{"formula": "Ba2La4S7O", "sg": "No. 160", "xc": "DFT-PBEsol", "mean electron mass [electron masses]": 0.68}
{"formula": "CsRbKSb", "sg": "No. 216", "xc": "DFT (r2SCAN)", "mean electron mass [electron masses]": 0.17}
{"formula": "Ga2Se2S3", "sg": "No. 12", "xc": "DFT (LDA)", "mean electron mass [electron masses]": 0.20}
{"formula": "LiMnBr4", "sg": "No. 82", "xc": "DFT (r2SCAN)", "mean electron mass [electron masses]": 2.08}
{"formula": "ZrRuAl2", "sg": "No. 216", "xc": "WC", "remark": "doubtful: the gap is so narrow that the bands may be inverted", "mean electron mass [electron masses]": 0.27}
{"formula": "Ca3GeO5", "sg": "No. 215", "xc": "hybrid DFT (HSE06)", "mean electron mass [electron masses]": 0.42}
{"formula": "Pb3MoO6", "sg": "No. 148", "xc": "HSE12s", "mean electron mass [electron masses]": 0.50}
{"formula": "Ca2Cd2ZnTe5", "sg": "No. 160", "xc": "DFT (r2SCAN)", "mean electron mass [electron masses]": 0.15}
{"formula": "Sr6SSe3Te2", "sg": "No. 12", "xc": "hybrid DFT (HSE06)", "remark": "doubtful", "mean electron mass [electron masses]": 0.37}
{"formula": "NaPbIrH6", "sg": "No. 156", "xc": "DFT (r2SCAN)", "mean electron mass [electron masses]": 0.65}
{"formula": "PbMgSSe", "sg": "C2/m", "xc": "DFT-PBEsol", "mean electron mass [electron masses]": 0.28}
{"formula": "LiBC4P4", "sg": "No. 215", "xc": "AK13", "remark": "doubtful", "mean electron mass [electron masses]": 2.08}